Simulation summary

With PBEsol on HSE06 geometries, we obtain for interstitial Pt in alpha-quartz SiO2 (space group P3221) (charge -1, spin 1/2, about C1 symmetry, nucleus: O with 2 Si at 1.62 to 1.63 Å and 1 Pt at 2.34 Å, 2.34 Å from the atom with the most spin) (remark: this charge is never the stable one) an isotropic ¹⁷O hyperfine coupling a of -36.0 MHz, an axial ¹⁷O hyperfine coupling b (A∥ = a + 2b) of -4.17 MHz, a quadrupole coupling eQVzz/h of ¹⁷O of -4.99 MHz and a net spin on the atom (in its Voronoi cell) of 0.040 electrons.
With PBEsol on r2SCAN+rVV10 geometries, we obtain for TiO₂ in the rutile structure with Ba on 1 of the Ti sites and 1 O site left vacant in 16 formula units (most stable ordering identified (P1), optimized at zero stress, undistorted rutile axes labeled so that a ≤ b) (remark: not checked against measurements; the rutile cell is partly reconstructed; the rutile cell can't hold a distortion that may lower it) a mean Born effective charge of Ti along a of 5.37 e, a mean Born effective charge of Ti along b of 5.60 e, a mean Born effective charge of Ti along c of 6.46 e, a mean Born effective charge of Ba along a of 2.94 e, a mean Born effective charge of Ba along b of 2.88 e and a mean Born effective charge of Ba along c of 3.26 e.
Calculations on the gas-phase ion-pair formation e⁻ + Ru(C6H6)(cod) → Ru(C6H6)⁻ + cod⁺ + e⁻ (cod: 1,5-cyclooctadiene) with PBE0-D3(BJ)//ωB97X-D3(BJ) (remark: not checked against measurements) yield a thermochemical threshold energy at 0 K of 11.51 eV.
Calculations on an O atom (bonded to 1 Ga and 2 Zn; to 1 Ga and 3 Zn without the defect; 2.92 Å from the defect) at an O vacancy (charge 0; the missing O was bonded to 1 In and 2 Zn; nearest metals In at 1.8 Å, Zn at 1.8 Å, Zn at 2.2 Å, Zn at 2.8 Å and In at 3.4 Å) in amorphous InGaZnO_x (In/Ga/Zn molar ratio 1/1/2) with DFT-r2SCAN (remark: such values missed their lab check; a learned potential made the glass) yield a quadrupole coupling C_Q of ¹⁷O of 3.10 MHz and a field-gradient asymmetry η of 0.72.